Simulation summary

1. Ni2 Pd1 Si4 Ti1 in #6: DFT-PBE density of states within about 0.2 eV of the Fermi level 0.560 states/eV per atom
2. Al1 Bi2 O6 Ru1 in #225: DFT-PBEsol density of states within about 0.2 eV of the Fermi level 0.439 states/eV per atom, spin polarisation near the Fermi level -17.77 %
3. Ag4 Ni1 Pd1 Sn2 in #6: DFT-PBEsol density of states within about 0.2 eV of the Fermi level 0.435 states/eV per atom
4. C1 N1 Nb1 Ti1 in #187: DFT-PBE density of states within about 0.2 eV of the Fermi level 0.465 states/eV per atom, mean Fermi velocity 5.065 10⁵ m/s
5. Ni2Ge in P63/mmc: DFT-PBE density of states within about 0.2 eV of the Fermi level 0.631 states/eV per atom
6. Co1 Ni2 Sn6 in #164: TPSS density of states within about 0.2 eV of the Fermi level 0.448 states/eV per atom
7. Mn1 Te1 in #194: DFT-PBE (remark: doubtful) density of states within about 0.2 eV of the Fermi level 0.313 states/eV per atom
8. F2 Na5 P1 in #123: DFT (LDA) density of states within about 0.2 eV of the Fermi level 0.080 states/eV per atom
9. Cu, P = 8 GPa: PBE+D3(BJ) density of states within about 0.2 eV of the Fermi level 0.288 states/eV per atom, mean Fermi velocity 11.07 10⁵ m/s
10. As3 Ga4 N1 in #215: DFT (LDA) (remark: doubtful) density of states within about 0.2 eV of the Fermi level 0.079 states/eV per atom
11. Mo1 Nb1 Ru6 in #123, biaxially strained by +3% in the (001) plane: DFT-r2SCAN density of states within about 0.2 eV of the Fermi level 1.018 states/eV per atom, energy relative to the unstrained cell 29.59 meV/atom, mean in-plane stress, positive in tension 10.51 GPa
12. C1 Si1 in #187: DFT-r2SCAN density of states within about 0.2 eV of the Fermi level 0.258 states/eV per atom, mean Fermi velocity 11.47 10⁵ m/s, energy relative to the P3m1 structure 1478 meV/atom
13. Hf1 N5 Zr4 in #12, +3% [010]/[100] shear strain: DFT-PBE density of states within about 0.2 eV of the Fermi level 0.341 states/eV per atom, energy relative to the unstrained cell 6.623 meV/atom, shear stress 5.912 GPa
14. Pt3S2Se4 in Cm, +2% uniaxial strain along [001]: DFT-PBE density of states within about 0.2 eV of the Fermi level 0.171 states/eV per atom
15. Pt3Ni3P2 in P-4m2: DFT-PBEsol density of states within about 0.2 eV of the Fermi level 0.871 states/eV per atom
16. Se2 Ti1 in #137, P = 8 GPa: DFT (LDA) (remark: doubtful) density of states within about 0.2 eV of the Fermi level 0.322 states/eV per atom